DFT results

| Formula | Symmetry | Theory | Bulk modulus B [GPa] |
|---|---|---|---|
| Al3IrLa | I4mm | DFT (r2SCAN) | 96 |